When a Ga atom (bonded to 4 O; 3.58 Å from the defect) at interstitial H (charge +1; as a hydroxyl; nearest metals In at 2.5 Å, In at 2.6 Å, In at 2.7 Å, Zn at 2.9 Å and Ga at 3.2 Å) in InGaZnO4 (amorphous, low density, 4.75 g/cm³) is calculated with DFT (r2SCAN) (remark: not checked against measurements; a learned potential made the glass; without the cell's charged background, about 0.2 eV higher per unit of positive charge; with the core hole its sign may differ), the initial-state Ga 1s binding-energy shift (relative to its element's mean in the defect-free film) is 0.06 eV and the initial-state Ga 1s binding-energy shift (relative to the same atom without the defect) is 0.07 eV.